DFT results

Q: What does r2SCAN give for Na2Mg5Al18O32F2 (R-3m)?
A: The cell volume per atom is 10.5 A^3/atom.

Q: What does r2SCAN+rVV10 give for Si4O7Te (Cm)?
A: The cell volume per atom is 17.3 A^3/atom.

Task: estimate the r2SCAN result for NaGe2 (C2/m).
Answer: K_0 33 GPa

Q: What does HSE06 give for Gd3Sc2Al3O12 (Ia-3d)?
A: The theoretical min. direct gap is 5.92 eV.

Q: What does HSE06 give for MoONH (P3m1)?
A: The theoretical min. direct gap is 2.90 eV.

Task: estimate the r2SCAN+rVV10 result for the (001) facet of Cs5RbPtTe2 (Pnma).
Answer: specific surface energy 0.27 J/m²

Task: estimate the HSE06 result for thallous triiodide (TlI3) (Cmcm).
Answer: theoretical E_g 1.35 eV

Q: What does r2SCAN+rVV10 give for Na5VWSe8 (C2)?
A: The elastic shear modulus is 6 GPa and the Young's modulus is 17 GPa.